DFT results

* 2H-TaS2, substitutional arsenic on the tantalum site (AsTa), 1 in 8: HSE06+D3(BJ) substitution energy E_sub 4.69 eV